{"formula": "Ca3Pd3Tl2Pb", "sg": "Amm2, orthorhombic", "xc": "r²SCAN", "spectral width of the indefinite-permittivity range [eV]": 0.00, "⟨ε_2^inter⟩ (800–2500 nm)": 41}